* Pt₃CoO₆ (P2₁/m): DFT (r2SCAN) rigidity modulus 45 GPa, Young's modulus of elasticity 111 GPa
* LiHfPdIn (F-43m): DFT (r2SCAN) volume 17 Å3/atom